r²SCAN+rVV10 gives a C atom (in C4F5; bonded to 2 F and C) of reacted hexafluorobutadiene (split into C4F5 (on Mg and O) and F (on Mg)) on pristine MgO (100) facet (at a coverage of 0.71/nm²) (remark: other products may be lower) a bond length C-F of 1.31 Å, a bond length C-C of 1.33 Å and a height above the adsorbate-free surface's top heavy atom of 4.4 Å.